formula  space group  system  method  volume [Å^3/atom]
LaIrCoO6  P312  at 4 GPa  r2SCAN meta-GGA  12.5
tetragonal ScCrC2  P4/nmm  -  WC  10.2